Calculations on Br2 Cl4 K2 Re1 in I4/mmm (transition: Néel) with PBE linear response, Monte Carlo yield a T_N (linear response) of 30 K.
With r2SCAN, we obtain for Ag1 Na2 P1 in Cmcm an enthalpy of formation of -0.43 eV/atom.
Calculations on Li2AuF5 in P-1 with r2SCAN yield a calculated density of 4.88 g cm⁻³, an energy above the convex hull of competing phases of 76 meV per atom and an E_coh per atom of 3.53 eV/atom.
Calculations on Co1 F6 Ru1 in P312 with PBE yield an enthalpy of formation of -1.67 eV/atom.
Calculations on F2 Mn1 in P21/c with r²SCAN+U yield a largest altermagnetic band splitting of 0.15 eV, a mean altermagnetic band splitting of 0.025 eV and an altermagnetic (AM) stabilisation energy ΔE = min(E_non-AM) − min(EAM) of 0.5 meV per magnetic atom.
Calculations on Cr1 H7 Sc1 V1 in Cmcm with r2SCAN yield an atomic volume of 6.7 Å³/atom.
With r2SCAN, we obtain for La1 N1 Rh1 in P4/mmm an enthalpy of formation of -1.00 eV/atom.
With r2SCAN, we obtain for Cl2 Rb1 Tl1 in Fd-3m a B0 of 19 GPa.
With r2SCAN, we obtain for MnCo2B in I-4 a calculated density of 7.78 g cm⁻³, an energy above the convex hull of competing phases of 128 meV per atom, an E_coh per atom of 4.87 eV/atom and a DOS(EF) of 0.30 per eV per atom.
With r2SCAN, we obtain for Co1 F6 K1 Rb2 in Fm-3m an enthalpy of formation of -2.77 eV/atom.
Calculations on Cs3 Fe4 O16 P4 in P1 with r2SCAN (remark: the magnetic order is undecided) yield a net magnetic moment μ of 0.63 μ_B/atom.
Calculations on AgAsP2S6 in P-31c with r²SCAN+rVV10 yield a net magnetic moment μ of 0.00 μ_B/atom.